Relaxed structures from a DFT study of Ni substituting for Rh at the Σ3 (112)[1-10] symmetric tilt grain boundary in CsCl-type RhAl

They can include metastable forms and reference structures, such as a clean host or a free molecule. Learned potentials proposed many of the starting structures, and made any amorphous part.

A periodic cell (Al96NiRh95), relaxed in r2SCAN with the first 24 atoms held:
192
Lattice="8.4246 5.159 0 -8.4246 5.159 0 0 0 29.5467" pbc="T T T"
Rh -2.107 2.631 0
Rh 2.106 2.631 0
Al -6.319 5.204 0
Al -2.106 5.204 0
Al 2.106 5.204 0
Al 6.318 5.204 0
Rh -2.106 7.79 0
Rh 2.106 7.79 0
Al 0 1.769 1.339
Al -4.212 6.928 1.339
Al 0 6.928 1.339
Al 4.212 6.928 1.339
Rh -4.213 4.329 1.374
Rh 0 4.329 1.374
Rh 4.213 4.329 1.374
Rh 0 9.488 1.374
Al 0 1.769 28.207
Rh -4.213 4.329 28.173
Rh 0 4.329 28.173
Rh 4.213 4.329 28.173
Al -4.212 6.928 28.207
Al 0 6.928 28.207
Al 4.212 6.928 28.207
Rh 0 9.488 28.173
Al -2.105 3.46 2.483
Al 2.107 3.459 2.482
Rh -6.318 6.053 2.512
Rh -2.105 6.053 2.512
Rh 2.107 6.053 2.512
Rh 6.319 6.053 2.512
Al -2.105 8.618 2.483
Al 2.107 8.618 2.483
Al 0.002 0.016 3.729
Al -4.21 5.175 3.729
Al 0.002 5.175 3.729
Al 4.214 5.175 3.729
Rh -4.211 2.59 3.777
Rh 0.002 2.589 3.778
Rh 4.214 2.589 3.778
Rh 0.001 7.748 3.778
Al -2.104 1.724 4.948
Al 2.109 1.724 4.948
Al -2.104 6.883 4.948
Al 2.109 6.883 4.948
Rh -6.316 4.308 4.958
Rh -2.104 4.308 4.959
Rh 2.109 4.308 4.959
Rh 6.321 4.308 4.959
Rh 0.004 0.858 6.18
Al -4.209 3.445 6.18
Al 0.004 3.444 6.179
Al 4.216 3.444 6.179
Rh -4.208 6.017 6.18
Rh 0.003 6.017 6.18
Rh 4.216 6.016 6.18
Al 0.004 8.603 6.179
Rh -2.101 2.576 7.392
Rh 2.111 2.577 7.393
Al -6.312 5.156 7.393
Al -2.102 5.156 7.393
Al 2.111 5.156 7.391
Al 6.323 5.156 7.391
Rh -2.102 7.735 7.393
Rh 2.111 7.735 7.391
Al 0.008 1.709 8.604
Rh -4.206 4.296 8.603
Rh 0.006 4.297 8.602
Rh 4.218 4.293 8.606
Al -4.206 6.868 8.607
Al 0.004 6.868 8.604
Al 4.218 6.869 8.604
Rh 0.006 9.456 8.602
Al -2.098 3.43 9.835
Al 2.115 3.429 9.836
Rh -6.307 6.003 9.828
Rh -2.104 6.004 9.828
Rh 2.114 6.005 9.825
Rh 6.324 6.005 9.825
Al -2.1 8.588 9.836
Al 2.112 8.589 9.834
Rh 0.011 2.564 10.999
Rh -4.204 7.713 11.026
Rh 0.005 7.723 11
Rh 4.22 7.728 11.003
Al -4.205 5.147 11.069
Al 0.006 5.137 11.051
Al 4.22 5.14 11.053
Al 0.009 10.296 11.051
Al -2.097 1.698 12.296
Al 2.137 1.689 12.313
Rh -6.295 4.273 12.272
Rh -2.113 4.272 12.272
Rh 2.119 4.26 12.267
Rh 6.323 4.26 12.267
Al -2.12 6.848 12.313
Al 2.115 6.857 12.296
Rh 0.016 0.832 13.396
Al 4.221 3.349 13.441
Al -4.203 3.402 13.437
Al 0.005 3.393 13.429
Ni -4.203 5.965 13.377
Rh 0.004 5.991 13.396
Rh 4.222 5.986 13.403
Al 0.013 8.552 13.429
Rh -2.098 2.539 14.771
Rh 2.105 2.547 14.767
Al -6.289 5.132 14.756
Al -2.113 5.131 14.756
Al 2.116 5.125 14.772
Al 6.33 5.125 14.772
Rh -2.082 7.706 14.766
Rh 2.121 7.698 14.771
Rh 0.008 0.843 16.144
Al -4.203 3.401 16.108
Al 0.008 3.405 16.106
Al 4.221 3.401 16.109
Rh -4.203 5.996 16.084
Rh 0.011 6.002 16.144
Rh 4.221 6 16.147
Al 0.01 8.563 16.107
Al -2.097 1.71 17.25
Al 2.12 1.709 17.238
Al -2.103 6.868 17.238
Rh -6.308 4.28 17.271
Rh -2.1 4.279 17.271
Rh 2.115 4.275 17.283
Rh 6.326 4.275 17.283
Al 2.114 6.869 17.25
Rh -4.204 2.582 18.544
Rh 0.007 2.581 18.542
Al -8.417 5.154 18.494
Al -4.205 5.159 18.474
Al 0.007 5.154 18.494
Al 4.219 5.155 18.497
Rh -4.205 7.736 18.535
Rh 0.008 7.739 18.542
Al -2.1 3.445 19.71
Al 2.113 3.442 19.713
Rh -6.31 6.018 19.717
Rh -2.102 6.018 19.717
Rh 2.113 6.019 19.725
Rh 6.325 6.02 19.725
Al -2.099 8.601 19.713
Al 2.113 8.603 19.71
Al 0.007 1.722 20.942
Rh -4.207 4.309 20.941
Rh 0.005 4.308 20.944
Rh 4.218 4.307 20.944
Al -4.207 6.88 20.94
Al 0.005 6.88 20.942
Al 4.218 6.882 20.944
Rh 0.006 9.467 20.944
Rh -2.102 2.588 22.156
Rh 2.111 2.587 22.154
Al -6.313 5.167 22.153
Al -2.102 5.167 22.153
Al 2.111 5.167 22.156
Al 6.323 5.167 22.156
Rh -2.102 7.746 22.154
Rh 2.111 7.747 22.156
Rh 0.004 0.866 23.366
Al -4.209 3.454 23.366
Al 0.004 3.453 23.368
Al 4.216 3.453 23.368
Rh -4.208 6.025 23.366
Rh 0.004 6.025 23.366
Rh 4.216 6.025 23.367
Al 0.004 8.612 23.368
Al -2.104 1.731 24.598
Al 2.109 1.73 24.598
Rh -6.316 4.315 24.588
Rh -2.103 4.315 24.588
Rh 2.109 4.315 24.588
Rh 6.321 4.315 24.588
Al -2.104 6.889 24.598
Al 2.109 6.89 24.598
Al 0.002 0.02 25.818
Rh -4.211 2.594 25.769
Rh 0.002 2.594 25.769
Rh 4.214 2.594 25.769
Al -4.21 5.179 25.818
Al 0.002 5.179 25.818
Al 4.214 5.179 25.818
Rh 0.002 7.753 25.769
Rh -6.318 6.056 27.035
Rh -2.105 6.055 27.035
Rh 2.107 6.055 27.035
Rh 6.32 6.056 27.035
Al -2.106 3.462 27.064
Al 2.107 3.462 27.064
Al -2.105 8.621 27.064
Al 2.107 8.621 27.064

A periodic cell (Al96NiRh95), relaxed in r2SCAN with the first 24 atoms held:
192
Lattice="8.4246 5.159 0 -8.4246 5.159 0 0 0 29.5467" pbc="T T T"
Rh -2.107 2.631 0
Rh 2.106 2.631 0
Al -6.319 5.204 0
Al -2.106 5.204 0
Al 2.106 5.204 0
Al 6.318 5.204 0
Rh -2.106 7.79 0
Rh 2.106 7.79 0
Al 0 1.769 1.339
Al -4.212 6.928 1.339
Al 0 6.928 1.339
Al 4.212 6.928 1.339
Rh -4.213 4.329 1.374
Rh 0 4.329 1.374
Rh 4.213 4.329 1.374
Rh 0 9.488 1.374
Al 0 1.769 28.207
Rh -4.213 4.329 28.173
Rh 0 4.329 28.173
Rh 4.213 4.329 28.173
Al -4.212 6.928 28.207
Al 0 6.928 28.207
Al 4.212 6.928 28.207
Rh 0 9.488 28.173
Al -2.105 3.462 2.482
Al 2.107 3.461 2.482
Rh -6.318 6.054 2.511
Rh -2.105 6.056 2.51
Rh 2.107 6.054 2.512
Rh 6.319 6.055 2.511
Al -2.105 8.62 2.482
Al 2.107 8.62 2.482
Al 0.002 0.019 3.728
Al -4.21 5.178 3.728
Al 0.002 5.178 3.728
Al 4.214 5.178 3.728
Rh -4.211 2.592 3.777
Rh 0.002 2.592 3.777
Rh 4.214 2.593 3.777
Rh 0.001 7.752 3.777
Al -2.103 1.73 4.946
Al 2.109 1.728 4.947
Al -2.104 6.888 4.948
Al 2.109 6.887 4.947
Rh -6.316 4.312 4.957
Rh -2.103 4.315 4.953
Rh 2.109 4.312 4.958
Rh 6.321 4.313 4.956
Rh 0.004 0.863 6.18
Al 4.218 3.449 6.178
Al -4.209 3.451 6.176
Al 0.004 3.45 6.176
Rh -4.209 6.022 6.178
Rh 0.005 6.022 6.179
Rh 4.216 6.022 6.179
Al 0.003 8.608 6.178
Rh -2.101 2.589 7.383
Rh 2.112 2.584 7.391
Al -6.315 5.162 7.391
Al -2.101 5.165 7.389
Al 2.113 5.162 7.391
Al 6.323 5.163 7.388
Rh -2.101 7.742 7.391
Rh 2.11 7.743 7.391
Al 0.006 1.717 8.6
Rh -4.206 4.304 8.601
Rh 0.006 4.304 8.601
Rh 4.224 4.301 8.603
Al -4.206 6.876 8.603
Al 0.007 6.875 8.603
Al 4.219 6.876 8.6
Rh 0 9.461 8.604
Al -2.099 3.441 9.83
Al 2.115 3.436 9.832
Rh -6.315 6.011 9.822
Rh -2.099 6.018 9.824
Rh 2.117 6.01 9.823
Rh 6.326 6.011 9.823
Al 2.112 8.595 9.832
Al -2.098 8.607 9.851
Rh 0.007 2.569 11
Al -4.206 5.145 11.048
Al 0.01 5.146 11.048
Rh -4.19 7.741 11.005
Rh -0.005 7.74 11.005
Rh 4.222 7.728 10.999
Al 4.242 5.138 11.054
Al -0.014 10.297 11.054
Al -2.097 1.686 12.285
Al 2.113 1.704 12.295
Rh -6.318 4.268 12.264
Rh -2.097 4.271 12.263
Rh 2.124 4.268 12.264
Ni 6.327 4.268 12.267
Al -2.097 6.885 12.295
Al 2.118 6.863 12.295
Rh -0.007 0.824 13.388
Al -4.205 3.395 13.431
Al 0.011 3.396 13.431
Al 4.249 3.406 13.426
Rh -4.201 6.002 13.394
Rh 0.009 6.002 13.394
Rh 4.24 5.983 13.388
Al -0.019 8.565 13.425
Rh -2.095 2.529 14.765
Rh 2.13 2.54 14.769
Al -6.308 5.122 14.769
Al -2.095 5.117 14.768
Al 2.118 5.122 14.769
Al 6.33 5.11 14.757
Rh -2.095 7.697 14.773
Rh 2.106 7.699 14.77
Rh 0.01 0.833 16.139
Al -4.206 3.393 16.108
Al 0.012 3.392 16.108
Al 4.221 3.393 16.107
Rh -4.202 5.991 16.143
Rh 0.01 5.99 16.143
Rh 4.221 5.992 16.139
Al 0.009 8.552 16.106
Al -2.097 1.701 17.247
Al 2.116 1.702 17.249
Al 2.114 6.861 17.249
Rh -6.312 4.268 17.282
Rh -2.098 4.266 17.278
Rh 2.116 4.268 17.282
Rh 6.327 4.268 17.275
Al -2.097 6.858 17.252
Rh 0.008 2.57 18.543
Al -4.205 5.144 18.496
Al 0.008 5.144 18.496
Al 4.22 5.144 18.495
Rh -4.203 7.729 18.544
Rh 0.007 7.73 18.544
Rh 4.22 7.729 18.543
Al 0.007 10.303 18.495
Al -2.099 3.435 19.713
Al 2.114 3.435 19.715
Rh -6.312 6.011 19.725
Rh -2.099 6.009 19.725
Rh 2.113 6.011 19.725
Rh 6.325 6.01 19.722
Al -2.099 8.594 19.713
Al 2.112 8.594 19.714
Al 0.006 1.714 20.945
Rh -4.207 4.3 20.946
Rh 0.006 4.3 20.946
Rh 4.218 4.301 20.946
Al -4.207 6.873 20.944
Al 0.006 6.873 20.944
Al 4.218 6.873 20.945
Rh 0.005 9.46 20.946
Rh -2.101 2.581 22.156
Rh 2.111 2.581 22.157
Al -6.314 5.161 22.157
Al -2.101 5.16 22.157
Al 2.111 5.16 22.157
Al 6.323 5.16 22.157
Rh -2.101 7.74 22.157
Rh 2.111 7.74 22.157
Rh 0.004 0.861 23.368
Al -4.209 3.447 23.369
Al 0.004 3.447 23.369
Al 4.216 3.448 23.369
Rh -4.208 6.02 23.368
Rh 0.004 6.02 23.368
Rh 4.216 6.02 23.368
Al 0.004 8.607 23.369
Al -2.103 1.727 24.6
Al 2.109 1.727 24.6
Rh -6.316 4.311 24.59
Rh -2.103 4.311 24.59
Rh 2.109 4.311 24.59
Rh 6.321 4.311 24.59
Al -2.103 6.886 24.6
Al 2.109 6.886 24.6
Al 0.002 0.018 25.819
Rh -4.211 2.591 25.77
Rh 0.002 2.591 25.77
Rh 4.214 2.591 25.77
Al -4.21 5.176 25.819
Al 0.002 5.176 25.819
Al 4.214 5.176 25.819
Rh 0.002 7.75 25.77
Rh -6.317 6.054 27.035
Rh -2.105 6.054 27.035
Rh 2.107 6.054 27.035
Rh 6.319 6.054 27.035
Al -2.105 3.461 27.065
Al 2.107 3.461 27.065
Al -2.105 8.62 27.065
Al 2.107 8.62 27.065

A periodic cell (Al96NiRh95), relaxed in r2SCAN with the first 24 atoms held:
192
Lattice="8.4246 5.159 0 -8.4246 5.159 0 0 0 29.5467" pbc="T T T"
Rh -2.107 2.631 0
Rh 2.106 2.631 0
Al -6.319 5.204 0
Al -2.106 5.204 0
Al 2.106 5.204 0
Al 6.318 5.204 0
Rh -2.106 7.79 0
Rh 2.106 7.79 0
Al 0 1.769 1.339
Al -4.212 6.928 1.339
Al 0 6.928 1.339
Al 4.212 6.928 1.339
Rh -4.213 4.329 1.374
Rh 0 4.329 1.374
Rh 4.213 4.329 1.374
Rh 0 9.488 1.374
Al 0 1.769 28.207
Rh -4.213 4.329 28.173
Rh 0 4.329 28.173
Rh 4.213 4.329 28.173
Al -4.212 6.928 28.207
Al 0 6.928 28.207
Al 4.212 6.928 28.207
Rh 0 9.488 28.173
Al -2.105 3.461 2.482
Al 2.107 3.461 2.482
Rh -6.318 6.054 2.511
Rh -2.105 6.054 2.51
Rh 2.107 6.054 2.511
Rh 6.319 6.054 2.511
Al -2.105 8.62 2.482
Al 2.107 8.62 2.482
Al 0.002 0.018 3.728
Al -4.21 5.177 3.728
Al 0.002 5.177 3.728
Al 4.214 5.177 3.728
Rh -4.211 2.591 3.776
Rh 0.002 2.591 3.776
Rh 4.214 2.591 3.776
Rh 0.001 7.75 3.776
Al -2.104 1.728 4.946
Al 2.109 1.727 4.946
Al -2.104 6.886 4.946
Al 2.109 6.886 4.946
Rh -6.316 4.311 4.956
Rh -2.103 4.312 4.955
Rh 2.109 4.311 4.956
Rh 6.321 4.312 4.956
Rh 0.004 0.862 6.178
Al -4.209 3.448 6.176
Al 0.004 3.448 6.176
Al 4.216 3.448 6.176
Rh -4.208 6.021 6.178
Rh 0.004 6.021 6.178
Rh 4.216 6.021 6.178
Al 0.004 8.607 6.176
Rh -2.101 2.583 7.387
Rh 2.111 2.582 7.389
Al -6.313 5.161 7.389
Al -2.101 5.161 7.389
Al 2.111 5.161 7.389
Al 6.323 5.162 7.388
Rh -2.101 7.741 7.388
Rh 2.111 7.741 7.389
Al 0.006 1.716 8.601
Rh -4.207 4.301 8.6
Rh 0.006 4.301 8.6
Rh 4.218 4.302 8.6
Al -4.206 6.874 8.601
Al 0.005 6.874 8.601
Al 4.218 6.875 8.601
Rh 0.005 9.461 8.6
Al -2.099 3.437 9.832
Al 2.114 3.436 9.831
Rh -6.311 6.011 9.822
Rh -2.099 6.009 9.819
Rh 2.112 6.012 9.822
Rh 6.325 6.011 9.821
Al -2.099 8.595 9.831
Al 2.112 8.595 9.831
Rh 0.007 2.572 11.002
Al 0.007 5.147 11.05
Al 4.222 5.145 11.049
Rh -4.2 7.732 10.999
Rh 0.004 7.732 10.999
Rh 4.221 7.731 11.002
Al 0.005 10.304 11.049
Al -4.204 5.147 11.05
Al -2.097 1.7 12.296
Al 2.116 1.702 12.295
Rh -6.308 4.269 12.264
Rh -2.098 4.271 12.269
Rh 2.113 4.269 12.264
Rh 6.327 4.25 12.286
Al -2.097 6.865 12.307
Al 2.114 6.861 12.295
Rh 0.009 0.827 13.4
Al -4.203 3.394 13.435
Al 0.008 3.394 13.435
Al 4.223 3.39 13.432
Rh -4.187 6.01 13.399
Rh -0.005 6.01 13.399
Rh 4.223 5.986 13.4
Al 0.006 8.549 13.432
Rh -2.096 2.533 14.773
Rh 2.124 2.544 14.773
Al -6.297 5.127 14.773
Al -2.096 5.139 14.773
Al 2.107 5.127 14.773
Al 6.329 5.098 14.773
Ni -2.095 7.684 14.773
Rh 2.11 7.704 14.773
Rh 0.008 0.829 16.147
Al -4.203 3.396 16.111
Al 0.008 3.396 16.111
Al 4.223 3.392 16.114
Rh -4.188 6.011 16.147
Rh -0.006 6.011 16.147
Rh 4.222 5.988 16.147
Al 0.006 8.551 16.114
Al -2.098 6.867 17.239
Al -2.098 1.701 17.251
Al 2.116 1.703 17.251
Rh -6.309 4.269 17.282
Rh -2.098 4.272 17.277
Rh 2.112 4.269 17.282
Rh 6.326 4.251 17.261
Al 2.113 6.862 17.251
Rh 0.007 2.573 18.545
Al -4.204 5.148 18.496
Al 0.006 5.148 18.496
Al 4.221 5.146 18.497
Rh -4.201 7.733 18.548
Rh 0.003 7.733 18.547
Rh 4.221 7.732 18.545
Al 0.005 10.305 18.498
Al -2.1 3.437 19.714
Al 2.114 3.437 19.715
Rh -6.312 6.012 19.725
Rh -2.1 6.01 19.727
Rh 2.112 6.013 19.725
Rh 6.325 6.012 19.726
Al -2.1 8.596 19.716
Al 2.112 8.596 19.715
Al 0.005 1.716 20.946
Rh -4.208 4.302 20.947
Rh 0.006 4.302 20.947
Rh 4.218 4.303 20.947
Al -4.206 6.875 20.945
Al 0.005 6.875 20.945
Al 4.218 6.875 20.946
Rh 0.005 9.462 20.947
Rh -2.102 2.584 22.159
Rh 2.111 2.582 22.158
Al -6.314 5.162 22.158
Al -2.102 5.162 22.158
Al 2.11 5.162 22.158
Al 6.323 5.162 22.158
Rh -2.102 7.742 22.159
Rh 2.11 7.741 22.158
Rh 0.004 0.862 23.368
Al -4.209 3.449 23.37
Al 0.003 3.449 23.37
Al 4.216 3.449 23.37
Rh -4.209 6.021 23.369
Rh 0.004 6.021 23.369
Rh 4.216 6.021 23.369
Al 0.003 8.608 23.37
Al -2.104 1.728 24.6
Al 2.109 1.728 24.6
Rh -6.316 4.312 24.59
Rh -2.104 4.312 24.591
Rh 2.109 4.311 24.59
Rh 6.321 4.312 24.591
Al -2.104 6.887 24.6
Al 2.108 6.887 24.6
Al 0.002 0.018 25.819
Rh -4.211 2.592 25.77
Rh 0.001 2.592 25.77
Rh 4.214 2.592 25.77
Al -4.21 5.177 25.819
Al 0.002 5.177 25.819
Al 4.214 5.177 25.819
Rh 0.001 7.751 25.77
Rh -6.317 6.054 27.036
Rh -2.105 6.054 27.036
Rh 2.107 6.054 27.035
Rh 6.319 6.054 27.036
Al -2.105 3.461 27.065
Al 2.107 3.461 27.065
Al -2.105 8.62 27.065
Al 2.107 8.62 27.065

A slab (Al96NiRh95), relaxed in r2SCAN with the first 24 atoms held:
192
Lattice="8.4246 5.159 0 -8.4246 5.159 0 0 0 41.01" pbc="T T F"
Rh -4.213 4.344 18.525
Rh 0 4.344 18.525
Rh 4.213 4.344 18.525
Rh 0 9.503 18.525
Al 0 1.785 18.557
Al -4.212 6.944 18.557
Al 0 6.944 18.557
Al 4.212 6.944 18.557
Rh -2.107 2.648 19.896
Rh 2.106 2.648 19.896
Al -6.319 5.22 19.896
Al -2.106 5.22 19.896
Al 2.106 5.22 19.896
Al 6.318 5.22 19.896
Rh -2.106 7.807 19.896
Rh 2.106 7.807 19.896
Al 0 1.784 21.236
Al -4.212 6.943 21.236
Al 0 6.943 21.236
Al 4.212 6.943 21.236
Rh -4.213 4.344 21.27
Rh 0 4.344 21.27
Rh 4.213 4.344 21.27
Rh 0 9.503 21.27
Al -4.218 3.427 6.532
Al 0.001 3.43 6.516
Al 4.206 3.434 6.535
Al -0.013 8.589 6.516
Rh -0.001 0.836 6.587
Rh -4.218 5.998 6.588
Rh -0.011 5.995 6.587
Ni 4.206 5.93 6.742
Al -2.117 1.673 7.507
Al 2.101 1.681 7.52
Al -2.113 6.84 7.52
Al 2.104 6.832 7.506
Rh -6.321 4.223 7.65
Rh -2.116 4.222 7.65
Rh 2.127 4.261 7.645
Rh 6.286 4.261 7.645
Rh -0.002 2.572 8.91
Al -4.219 5.148 8.857
Al 4.205 5.13 8.911
Al -0.007 5.156 8.856
Al 8.418 5.156 8.856
Rh -4.22 7.723 8.919
Rh -0.011 7.731 8.911
Rh 4.205 7.696 8.896
Al -2.115 3.438 10.033
Al 2.096 3.439 10.037
Al -2.11 8.598 10.037
Al 2.101 8.597 10.034
Rh -6.325 6.022 10.099
Rh -2.113 6.022 10.098
Rh 2.098 6.023 10.102
Rh 6.313 6.023 10.102
Al -0.004 1.722 11.293
Rh -4.218 4.297 11.299
Rh -0.006 4.3 11.302
Rh 4.206 4.294 11.318
Al -4.218 6.876 11.297
Al -0.007 6.881 11.293
Al 4.207 6.881 11.297
Rh -0.006 9.46 11.302
Rh -2.112 2.6 12.519
Rh 2.101 2.598 12.523
Al -6.323 5.171 12.499
Al -2.111 5.171 12.499
Al 2.099 5.171 12.501
Al 6.315 5.172 12.502
Rh -2.111 7.757 12.523
Rh 2.101 7.759 12.519
Rh -0.004 0.874 13.721
Al -4.216 3.459 13.721
Al -0.004 3.461 13.72
Al 4.208 3.458 13.728
Rh -4.216 6.031 13.722
Rh -0.004 6.032 13.721
Rh 4.208 6.032 13.722
Al -0.004 8.619 13.72
Al -2.109 1.742 14.947
Al 2.103 1.742 14.948
Rh -6.321 4.328 14.944
Rh -2.109 4.328 14.944
Rh 2.103 4.329 14.945
Rh 6.316 4.329 14.946
Al -2.109 6.901 14.948
Al 2.103 6.901 14.947
Rh -4.214 2.606 16.123
Rh -0.002 2.606 16.123
Rh 4.21 2.605 16.125
Rh -0.002 7.765 16.123
Al -0.002 0.033 16.169
Al -4.215 5.191 16.169
Al -0.002 5.192 16.169
Al 4.21 5.192 16.17
Al -2.107 3.476 17.413
Al 2.105 3.476 17.413
Rh -6.32 6.069 17.387
Rh -2.107 6.068 17.387
Rh 2.105 6.069 17.387
Rh 6.318 6.069 17.387
Al -2.107 8.635 17.413
Al 2.105 8.635 17.413
Al -2.107 3.474 22.377
Al 2.105 3.474 22.377
Rh -6.32 6.068 22.407
Rh -2.107 6.067 22.407
Rh 2.105 6.068 22.407
Rh 6.317 6.068 22.407
Al -2.107 8.633 22.377
Al 2.105 8.633 22.377
Al -0.002 0.031 23.625
Al -4.215 5.19 23.625
Al -0.002 5.19 23.625
Al 4.21 5.19 23.625
Rh -4.215 2.605 23.671
Rh -0.002 2.605 23.671
Rh 4.21 2.605 23.671
Rh -0.002 7.764 23.671
Al -2.11 1.739 24.841
Al 2.103 1.739 24.841
Al -2.11 6.898 24.841
Al 2.103 6.897 24.841
Rh -6.322 4.322 24.851
Rh -2.11 4.322 24.851
Rh 2.103 4.322 24.851
Rh 6.315 4.322 24.851
Rh -0.005 0.875 26.07
Al -4.217 3.459 26.074
Al -0.004 3.459 26.074
Al 4.208 3.459 26.074
Rh -4.217 6.034 26.07
Rh -0.005 6.034 26.071
Rh 4.208 6.034 26.07
Al -0.004 8.618 26.074
Rh -2.112 2.589 27.28
Rh 2.1 2.589 27.28
Al -6.324 5.169 27.281
Al -2.112 5.169 27.281
Al 2.1 5.169 27.281
Al 6.313 5.17 27.281
Rh -2.112 7.748 27.28
Rh 2.1 7.748 27.28
Al -0.007 1.724 28.509
Rh -4.219 4.311 28.489
Rh -0.007 4.311 28.489
Rh 4.205 4.311 28.489
Al -4.219 6.883 28.509
Al -0.007 6.883 28.509
Al 4.206 6.883 28.509
Rh -0.007 9.47 28.489
Al -2.114 3.433 29.713
Al 2.099 3.433 29.713
Rh -6.326 6.012 29.701
Rh -2.114 6.012 29.701
Rh 2.099 6.012 29.701
Rh 6.311 6.012 29.701
Al -2.114 8.592 29.713
Al 2.099 8.592 29.713
Rh -0.008 2.575 30.905
Rh 4.204 2.575 30.905
Rh -0.008 7.734 30.905
Rh 4.204 7.734 30.905
Al -4.22 5.152 30.971
Al -0.008 5.152 30.971
Al 4.204 5.152 30.971
Al -0.008 10.31 30.971
Al -2.114 1.705 32.15
Al 2.098 1.705 32.15
Rh -6.327 4.279 32.092
Rh -2.115 4.279 32.092
Rh 2.098 4.279 32.092
Rh 6.31 4.279 32.092
Al -2.115 6.864 32.15
Al 2.098 6.864 32.15
Rh -0.007 0.783 33.356
Rh -4.219 5.941 33.356
Rh -0.007 5.942 33.356
Rh 4.206 5.941 33.356
Al -4.22 3.386 33.481
Al -0.007 3.386 33.481
Al 4.205 3.386 33.481
Al -0.007 8.545 33.481
Rh -2.113 2.545 34.419
Rh 2.099 2.545 34.419
Rh -2.113 7.704 34.419
Rh 2.099 7.704 34.419
Al -6.325 5.134 34.493
Al -2.113 5.134 34.493
Al 2.1 5.134 34.493
Al 6.312 5.134 34.493
